DFT results

crystal; symmetry; case; theory; remark; result
gaseous Si(NHtBu); -; name: (tert-butylamido)silicon; ωB97M-V//ωB97X-D3(BJ); -; ΔE_relax (cation, neutral geometry → cation geometry) -0.16 eV
underdense amorphous InGaZnO4 of density 5.53 g/cm³; -; "In atom (neighbours O at 2.05, 2.07, 2.13, 2.13 and 2.17 Å; nearest metal Ga at 2.94 Å; 2.67 Å from the defect) at interstitial H (charge +1; as a hydroxyl; nearest metals In at 2.6 Å, In at 2.7 Å, Zn at 2.8 Å, Zn at 3.0 Å and In at 3.1 Å)"; HSE06 on r2SCAN geometries; "such values missed their lab check, which had only other elements; a learned potential made the glass"; "¹¹⁵In NQCC (C_Q) 233 MHz; ηQ 0.31"
gaseous SnCl2(NMe3); -; name: dichloro(trimethylamine)tin; ωB97X-D3(BJ); -; "charge on the Sn atom from Hirshfeld population analysis (HPA) 0.31 e; Hirshfeld charge per Cl atom -0.29 e; Hirshfeld charge on the trimethylamine ligand 0.27 e"
amorphous ternary oxide containing indium and zinc in a mole ratio of 1 to 3; -; "O atom (bonded to 1 In and 3 Zn; 2.97 Å from the defect) at an O vacancy holding one H (charge -1; as H on metal; the missing O was bonded to 1 In and 3 Zn; nearest metals In at 1.4 Å, Zn at 1.8 Å, Zn at 2.1 Å, Zn at 2.7 Å and Zn at 3.3 Å)"; LAK on r2SCAN geometries; "such values missed their lab check; a learned potential made the glass; it may ionize in a larger cell; metals trap two of the electrons, and in HSE06 such forms are almost never as stable as charge +1"; ¹⁷O QCC (C_Q) 2.62 MHz
initially clean m-HfO2(001) after O → 2 Br exchange at 2.8 O/nm² (rearranged structure); -; surface unit cell of 1.05 nm²; r2SCAN+rVV10; a rebuilt layer, which a real surface needn't reach; "mean QTAIM (Bader) atomic charge in the starting surface, surface Hf subsequently bonded to 2 added Br 2.65 e; final-state mean Bader charge of surface hafnium bonded to 2 added Br 2.60 e; average initial length of the Hf–O back bonds left unbroken by the modification, for surface Hf atoms that bond to 2 added Br 2.116 Å; ⟨d(Hf–O)⟩ of the intact back bonds after modification for surface Hf bonded to 2 of the added Br atoms 2.110 Å"
gaseous Se(OH)(OEt); -; name: ethoxo(hydroxo)selenium; ωB97X-D3(BJ); -; vibrational zero-point energy 2.325 eV
intermediate in the aqueous cleavage of the Sn-O bond of Sn(OH)3-OIn(OH)2(H2O) (a cluster model of an oxide of In, Ga, Zn or Sn, such as IGZO or ITO) by HCl; -; "3 further explicit waters, etchant at 1 mol/L, its parts already together, a path on which the metal first binds the new group; at this point: with the bond whole and a new group other than water on the metal"; ωB97M-V/SMD//B3LYP-D4; -; "Wiberg bond order between the central Sn and the leaving O 0.42; partial charge on the central Sn from IAO population analysis 1.84 e; IAO charge q(O) of the leaving atom -0.87 e; bond order (Wiberg) of the new Sn–Cl linkage 0.62"
C54 TiGe2; Fddd; (110) top surface, current along [1-10], single crystal with fully diffuse surfaces, with a the shortest axis and c the longest; r2SCAN + a Boltzmann size-effect model; "not checked against measurements; its bulk resistivity comes from a calculation that missed its lab check"; "square-wire resistivity at 295 K and 5 nm linewidth 38.5 micro-ohm cm; square-wire resistivity at 295 K and 10 nm linewidth 26.4 micro-ohm cm; square-wire resistivity at 295 K and 20 nm linewidth 20.2 micro-ohm cm"
SiHN(CH3)2* → N(CH3)2* + SiH* on the Si-terminated HfSi(210) surface (b < c < a); -; -; RPBE//rev-vdW-DF2; not checked against measurements; reaction energy for separately adsorbed reactants and products 0.50 eV
additional gallium atom in the amorphous Si2N2O matrix; -; +3 charge state, Fermi level at the middle of the gap, averaged over supercells using the most stable site in each; PBEsol on r2SCAN geometries; "not checked against measurements; a learned potential made the glass; the guest binds to a flaw of the glass in some cells"; "dissolution energy relative to bulk Ga 4.53 eV; insertion energy relative to an isolated Ga atom 1.46 eV"
Si0.5Ge0.5(100)-(2×1), with one Cl on each dimer atom; -; reaction Cl* + SiH3Me → H* + SiH2MeCl (SiH3Me = methylsilane), 1.22 nm² cell; rev-vdW-DF2//r2SCAN+rVV10; "r2SCAN+rVV10 missed its lab check on barriers; one random arrangement of the alloy"; "activation barrier from the adsorbed state 1.13 eV; saddle-point energy relative to the isolated reactants 0.95 eV"
process Mo(SiH3)F5(g) + e⁻ → Mo(SiH3)F4⁺(g, rearranged) + F(g) + 2e⁻; -; -; B2GP-PLYP-D3(BJ)//ωB97X-D3(BJ); not checked against measurements; thermodynamic energy threshold E_thr at 0 K 10.96 eV
polar o-phase (Pca21) ZrO2 (111) film with 5 layers of metal ions and vacuum on both sides; -; polarization along c, per 46 Å² cell: 3 H2O on each side, 1 H⁺ removed from the positive side and added to the negative side; r2SCAN+rVV10; "the same calculation in HSE06 missed its lab check; sensitive to the arrangement of H; the k-mesh can miss a band edge"; "bulk-referenced IP on the positive side of the polarization 5.82 eV; bulk-referenced ionization potential of the negatively polarized surface 6.24 eV"
bond-breaking step that turns adsorbed CH3CH(CH)CH3 into adsorbed CH3CH(C)CH3 plus hydrogen adatom on Al/Co-terminated CoAl(110); -; -; harmonic transition-state theory on r2SCAN+rVV10//rev-vdW-DF2; "the same calculation in rev-vdW-DF2 missed its lab check on barriers; the slab's lower magnetic state isn't used"; "log10(kf/s⁻¹) at 200 °C 13.0; log10(kf/s⁻¹) at 300 °C 13.0; log10(kf/s⁻¹) at 400 °C 13.0; log10 of the backward rate constant in site⁻¹ s⁻¹ at 300 °C and unit coverages 5.9"
bare α-Al2O3(0001); -; "surface Al atom (bonded to 3 O, and to As of the adsorbate; 0.2 Å above the adsorbate-free surface's top heavy atom) beside intact adsorbed AsH3, coverage 0.73 per nm²"; r2SCAN ΔSCF on r2SCAN+rVV10 geometries; "its lab check passed, but had no case like this; its calibration, in a metal, may not carry over"; Al 2p3/2 core-electron binding energy (CEBE) from the adsorbate-free substrate's vacuum level on a scale anchored to one measured line 78.50 eV
niobium(II) oxide; Pm-3m, no. 221; r2SCAN-relaxed structure; PBEsol + Boltzmann transport with a constant relaxation time; "the same calculation in r2SCAN missed its lab check on Hall coefficients for a constant mean free path; the mean Hall coefficient's sign depends on the scattering that is assumed"; ordinary Hall effect (OHE) coefficient at 295 K (weak field, negative for electrons) -0.368 ×10⁻¹⁰ m³/C
polar o-phase (Pca21) Hf0.5Zr0.5O2 (101) film with 8 layers of metal ions and vacuum on both sides; -; polar axis: c, ordering: alternate Hf and Zr planes, adsorbate loading per face: 2 H2O per 37 Å²; r2SCAN+rVV10; "not checked against measurements; it may have no barrier to the lower form; only metastable"; "effective CN in cation plane 1, counted from the surface toward which the polarization points 6.2; effective CN in cation plane 2, counted from the surface toward which the polarization points 6.7; effective CN in cation plane 3, counted from the surface toward which the polarization points 6.6; effective CN in cation plane 4, counted from the surface toward which the polarization points 6.6; effective CN in cation plane 5, counted from the surface toward which the polarization points 6.6; effective CN in cation plane 6, counted from the surface toward which the polarization points 6.3"
the gas-phase dissociation GeBrI → GeBr + I; -; -; PBE0-D3(BJ)//ωB97X-D3(BJ); not checked against measurements; bond dissociation energy (BDE) at 0 K 2.80 eV
clean C54-TiSi2(001); -; bis(tert-butylimido)bis(dimethylamido)molybdenum adsorbed, 1.57 nm² surface unit cell; transition-state theory on rev-vdW-DF2//r2SCAN+rVV10; "not checked against measurements; includes a rearrangement of the surface; the adsorbed molecule has a nearly broken bond; the slab has a lower form"; "Arrhenius parameter Ea of molecular desorption at 250 °C 3.30 eV; lg(k_des/s⁻¹), molecular desorption, T = 150 °C -14.8; lg(k_des/s⁻¹), molecular desorption, T = 250 °C -7.2; lg(k_des/s⁻¹), molecular desorption, T = 350 °C -2.2; lg(k_des/s⁻¹), molecular desorption, T = 450 °C 1.5"
cyclo[CH(CH2CH3)CH2CH2CH2CH2CH2] adsorbed on Ru(0001); -; -; optB88-vdW//rev-vdW-DF2; the same calculation in rev-vdW-DF2 missed its lab check; "surface binding energy of the adsorbate, Eb (negative if bound) -1.04 eV; formation energy ΔEf with respect to gaseous CH4 and H2 3.98 eV"
[Co(H2O)6]²⁺ + C2O4²⁻ = [Co(C2O4)(H2O)4] + 2 H2O (aqueous); -; ligand, in any protonation state: oxalate; ωB97M-V/SMD//B3LYP-D4 with no outer waters; "this method missed its lab check; the method's mean absolute error on like measurements is 8.1 log units"; "log K for binding at 25 °C 14.5; standard Gibbs free energy of reaction at 25 °C -82.6 kJ mol⁻¹"
silicon (100) surface, 2×1 dimer reconstruction, with one hydrogen atom on each dimer atom; -; reaction Si-H* + SiCl4 → Si-Cl* + SiHCl3, 1.18 nm² surface unit cell; r2SCAN+rVV10; this method missed its lab check on barriers; "activation barrier from the adsorbed state 1.65 eV; saddle-point energy relative to the isolated reactants 1.35 eV"
single gas-phase pair of neutral O and Ni atoms; -; collision: head-on, energy: CM frame, electronic state: lowest found; scalar-relativistic CCSD(T); not checked against measurements; "minimum internuclear distance at a collision energy of 1 eV 1.257 Å; minimum internuclear distance at a collision energy of 3 eV 1.211 Å; minimum internuclear distance at a collision energy of 10 eV 1.105 Å; minimum internuclear distance at a collision energy of 30 eV 0.950 Å; minimum internuclear distance at a collision energy of 100 eV 0.735 Å; minimum internuclear distance at a collision energy of 300 eV 0.552 Å"
gas-phase dissociative electron attachment e⁻ + Ta(OMe)2 → Ta(OMe) + OCH3⁻; -; -; B2GP-PLYP-D3(BJ)//ωB97X-D3(BJ); "not checked against measurements; a ground state's spin is unsure; spin-contaminated"; thermodynamic energy threshold E_thr at 0 K 4.17 eV
Si3Ge (P-4m2) with Sb on 6.25% of the Ge sites (7.5×10²⁰ cm⁻³); -; ordered alloy, periodic array of neutral dopants, at the undoped r2SCAN lattice, no spin-orbit coupling; r2SCAN; "the same calculation in HSE06 missed its lab check; the sampled k-points may miss some valleys"; "height of the Fermi level above the valence band top 0.942 eV; conduction-electron optical mass m_opt 0.444 m_0; unscreened plasma frequency 1.53 eV"
wurtzite-type AlN with calcium substituted on 4.17% and tin on 4.17% of the cation sites; -; fully relaxed, single Al44Ca2Sn2N48 SQS; HSE06; -; "ε⊥^S (static, E ⊥ c) 8.05; ε33^S (static) 9.66"
single Co atom on free-standing graphene with a single C vacancy (biaxial tension, 2%); -; -; RPBE on r2SCAN+rVV10 geometries; "not checked against measurements; leaving the opening costs more"; activation energy for penetration of the sheet from the site where it lands 2.14 eV
elementary step CCCC_ad → 2 C2_ad on Si-terminated NbSi2(10-12); -; -; harmonic transition-state theory on rev-vdW-DF2; this method missed its lab check on barriers; "log10(kf/s⁻¹) at 200 °C -0.6; log10(kf/s⁻¹) at 300 °C 1.9; log10(kf/s⁻¹) at 400 °C 3.7; log10 of the backward rate constant in site⁻¹ s⁻¹ at 300 °C and unit coverages 8.8"
the reaction MoO(NH3)Cl3* → MoO(HCl)(NH2)Cl2* on Mo/N-terminated β-Mo2N(001); -; -; rev-vdW-DF2; -; "TS N···H distance (bond cleavage) 1.50 Å; chlorine-hydrogen distance in the activated complex (bond being formed) 1.45 Å; magnitude of the TS imaginary frequency with the slab atoms held fixed 458 cm^-1; q_Bader(ads) at the TS -1.22 e; ΔE_ZPE‡ for the forward reaction -0.17 eV"
bare TiN(100) slab; -; "reaction AcOH → OAc* + H* (by O-H scission, with the H going to the surface's N; AcOH = acetic acid), 1.16 nm² surface unit cell"; optB88-vdW//r2SCAN+rVV10; not checked against measurements; ΔE_rxn (separated reactants → adsorbed products) -1.70 eV
gas-phase dissociative ionization e⁻ + GeMeBr3 → GeBr3⁺ + CH3 + 2 e⁻; -; -; CCSD(T)//ωB97X-D3(BJ); not checked against measurements; thermodynamic energy threshold E_thr at 0 K 11.31 eV
one additional H atom incorporated in an amorphous Ti37Al27C36 matrix; -; in one cell, at the highest saddle of the easiest endless path, with nearby atoms Al 1.69, Ti 1.86, Al 2.01 Å away, without zero-point energy; RPBE on rescaled r2SCAN geometries; "not checked against measurements; for H in metallic glasses such barriers are mostly above the measured ones; a learned potential made the glass"; "per-atom permeation barrier relative to gaseous H2 0.53 eV; diffusion activation energy ED 0.93 eV"